Simulation summary

| crystal | symmetry | system | functional | result |
|---|---|---|---|---|
| B2AsBi | P-4m2 | - | HSE06 | calculated VBM–CBM gap 0.89 eV |
| CuAl₂ | P3̄m1, #164 | in the NiAl₂ lattice | r²SCAN | density of states N(E) averaged over approximately EF ± 0.2 eV 0.242 states/eV per atom; orientationally averaged unscreened plasma frequency 7.826 eV; in-plane Drude plasma frequency 8.551 eV; ωp ∥ c 6.124 eV; orientation-averaged ρλ product 9.800 10⁻¹⁶ Ω m²; basal-plane ρλ 8.581 10⁻¹⁶ Ω m² |